According to r2SCAN meta-GGA, Ca2Pt2Bi (space group C2/c, no. 15) has a Fermi-level density of states of 0.40 per eV per atom.